Computed values

1. amorphous HfO2 with 6.7 F per nm², reaction MoCl5 → MoCl4* + Cl* at a full inhibitor layer of (dimethylamino)trimethylsilane (bound by SiMe3(NMe2) + F* → C2H6N* + SiC3H9F; 2.5 per nm²), 1.19 nm² cell, gas at 10 Pa: transition-state theory on optB88-vdW//r²SCAN+rVV10 (remark: not checked against measurements; one patch of a glass that a learned potential made; the slab has a lower form; with estimated vibrations) log10 k_fwd (k_fwd in s⁻¹, adsorbed reactant) at 400 °C 4.5
2. bare TiN(100) surface, reaction [C2H5S]* + Mo(CO)6 → [C2H5S]Mo(CO)5* + CO at a full inhibitor layer of diethyl sulfide (bound by Et2S → C2H5S* + C2H5*; 2.2 per nm²), less one molecule per cell,, 1.78 nm² surface unit cell, gas-phase pressure of 10 Pa: transition-state theory on r²SCAN+rVV10 (remark: not checked against measurements; an unconfirmed saddle; with estimated vibrations) lg(r_net / s⁻¹) per site, competing pathways excluded, T = 150 °C -2.8, lg(r_net / s⁻¹) per site, competing pathways excluded, T = 250 °C -2.4, lg(r_net / s⁻¹) per site, competing pathways excluded, T = 350 °C -2.3